Computed values

1. HfZrO4 (HZO) (space group Pc), Co dopant on a Hf site, total spin moment of 2 μB in the +1 charge state and 3 μB in the 0 charge state, with a metastable structure in the 0 charge state: DFT-r2SCAN (remark: the same atoms are lower as another defect; a lower electronic state was found; from an extrapolated curve; such barriers missed their lab check, and real ones can be far lower) Marcus activation energy for electron capture by the defect in charge state +1 2.10 eV
2. prereaction complex for the ligand exchange InCl3(g) + SiH2Cl2(g) → InHCl2(g) + SiHCl3(g), singlet state: ωB97X-D3(BJ) indium–chlorine distance for the bond that the reaction cleaves 2.31 Å, Mayer bond order of the In–Cl bond broken in the reaction 0.99, silicon–hydrogen distance for the bond that the reaction cleaves 1.47 Å, Mayer bond order of the Si–H bond broken in the reaction 0.94, r_In–H (bond formed during the reaction) 3.23 Å, Mayer bond index of the In-H bond that the reaction creates 0.00
3. low-cristobalite SiO2(101) (NH2 coverage: 4.9 nm⁻²), band of the umbrella of CH3 bonded to Si (3 modes per cell) at the reacting site after the step N-H* + SiMe3(NMe2) → N-SiMe3* + HNMe2, 1.6 nm² per periodic cell: r2SCAN+rVV10 (remark: such values missed their lab check in r2SCAN+rVV10; one of several forms of this termination; the product may have lower forms) intensity-weighted average harmonic wavenumber 1256 cm^-1, harmonic frequency ω of the deuterated analog (D for H) 1000 cm^-1
4. clean Si(001)-(2×1) with rebonded SB steps, reaction SiH3CH3(g) → SiH2CH3* + H* (dissociative adsorption) at two neighbouring rebonded atoms at a step's foot (bare Si and bare Si), in-plane supercell area 4.73 nm²: transition-state theory on r2SCAN+rVV10 (remark: this method missed its lab check on barriers; the steps were kept buckled, though a level form with spins is lower in some methods) log10 of the gas-surface reaction rate in s⁻¹ per free site at a reactant gas pressure of 1 Torr and 400 °C 4.5, log10 of the gas-surface reaction rate in s⁻¹ per free site at a reactant gas pressure of 1 Torr and 600 °C 4.0, log10 of the gas-surface reaction rate in s⁻¹ per free site at a reactant gas pressure of 1 Torr and 800 °C 3.7, log10 of the gas-surface reaction rate in s⁻¹ per free site at a reactant gas pressure of 1 Torr and 1000 °C 3.5
5. a-InGaZnO4 at a low density of 5.53 g/cm³, In atom (neighbours O at 2.04, 2.06, 2.11, 2.23 and 2.29 Å; nearest metal In at 3.19 Å; 2.81 Å from the defect) at interstitial H (charge 0; as H on metal; nearest metals In at 2.1 Å, In at 2.7 Å, In at 2.8 Å, Zn at 3.0 Å and In at 3.4 Å): DFT-r2SCAN (remark: a learned potential made the glass; this method's Ga and In couplings were 30 to 70% too small in two measured radicals; the isotropic part lacks core polarization; this form is never the stable one in HSE06) Fermi contact term for ¹¹⁵In -56.3 MHz, principal ¹¹⁵In hyperfine coupling constant of least magnitude -53.8 MHz, A_mid(¹¹⁵In) (hyperfine principal value of intermediate magnitude) -57.3 MHz, principal value of A(¹¹⁵In) with the largest magnitude -57.7 MHz
6. amorphous In-Ga-Zn oxide (In:Ga:Zn = 1:2:1), In atom (neighbours O at 2.12, 2.15, 2.21, 2.22, 2.27 and 2.27 Å; nearest metal Ga at 2.99 Å; 4.83 Å from the defect) at an O vacancy (charge +1; the missing O was bonded to 2 Ga and 1 Zn; nearest metals Ga at 1.6 Å, Zn at 2.6 Å, Ga at 2.7 Å, Ga at 2.9 Å and Ga at 3.1 Å): LAK on r2SCAN geometries (remark: not checked against measurements; a learned potential made the glass; the isotropic part lacks core polarization; this form is never the stable one in HSE06) Fermi contact term for ¹¹⁵In 62.3 MHz, principal ¹¹⁵In hyperfine coupling constant of least magnitude 60.0 MHz, A_mid(¹¹⁵In) (hyperfine principal value of intermediate magnitude) 60.3 MHz, principal value of A(¹¹⁵In) with the largest magnitude 66.5 MHz
7. gaseous InF(NH2)2, name: diamidofluoroindium: ωB97X-D3(BJ) Hirshfeld atomic charge of In 0.77 e, Hirshfeld atomic charge of F -0.39 e, Hirshfeld charge on each NH2 ligand -0.19 e
8. dissociative ionization channel e⁻ + Zn(OAc) → OAc⁺ + Zn + 2e⁻ (gas phase, rearranged cation): PBE0-D3(BJ)//ωB97X-D3(BJ) (remark: not checked against measurements) 0 K thermochemical limit for the reaction 9.85 eV
9. conversion of adsorbed MoO2Cl2 and adsorbed hydrogen into adsorbed MoO2Cl and adsorbed HCl on Mo(111): RPBE//rev-vdW-DF2 (remark: probably too high; only an estimate, as no saddle converged; a reactant or product has no intact minimum) activation energy relative to the separately adsorbed reactants 2.54 eV
10. inward diffusion of B at the Ni/Si-terminated NiSi(111) surface, axes b < a < c, 1.3 B atoms/nm², from its most stable site on the surface to that up to 2.15 Å deep: BEEF-vdW + harmonic transition-state theory on rescaled rev-vdW-DF2 geometries and vibrations (remark: not checked against measurements) log₁₀(k/s⁻¹) at 200 °C 3.5, log₁₀(k/s⁻¹) at 300 °C 5.1, log₁₀(k/s⁻¹) at 400 °C 6.3
11. the Σ5 (310)[001] symmetric tilt grain boundary in fcc Ir: DFT-r2SCAN (remark: this method missed its lab check) EGB 1.66 J m⁻², interfacial excess volume per unit area 0.41 Å
12. wurtzite AlN alloyed with Ca at 8.33% of the metal sites and O at 8.33% of the non-metal sites, zero stress, one Al44Ca4N44O4 special quasirandom structure (SQS): r2SCAN+rVV10 (remark: the same calculation in HSE06 missed its lab check) calculated band-gap energy (counting any defect levels) 3.83 eV
13. neutral V atom interacting with a neutral Fe atom in vacuum, energy: CM frame, scattering: classical, potential: repulsive part, state: lowest found: scalar-relativistic LDA (remark: not checked against measurements) transport cross section at 100 eV 2.74 Å², transport cross section at 300 eV 1.75 Å², transport cross section at 1000 eV 0.987 Å², transport cross section at 3000 eV 0.508 Å²
14. chlorine substituting for oxygen in amorphous indium zinc oxide with In:Zn = 2:1, O site, originally CN = 4 with r(O–In) = 2.05, 2.10, 2.20, 2.34 Å: HISS (remark: a learned potential made the glass; not checked against measurements; one site in one model; includes a lasting rearrangement of the glass) (+1/-1) defect level below the bottom of the conduction band -1.43 eV
15. cluster of 5 Au atoms on the clean Ti termination of TiN(111), lowest-energy isomer identified, without surface reaction: RPBE (remark: the same calculation in r2SCAN+rVV10 missed its lab check; the program warned about an electronic state; the slab's magnetism may be an artefact) −E_form per atom of the adsorbed cluster, relative to isolated adatoms (positive = stable) -0.06 eV, E_detach (one atom to an isolated adatom) -0.24 eV
16. 4H-SiC(0001) with bilayer-height steps and H termination away from the reaction site, reaction F* + H* → HF(g) (recombinative desorption) at an atom of a step's edge and a top atom bonded to it (C-F and Si-H), in-plane supercell area 2.62 nm²: RPBE//r2SCAN+rVV10 (remark: r2SCAN+rVV10 missed its lab check on barriers) activation energy 2.98 eV, barrier for the back reaction of the adsorbed products 2.40 eV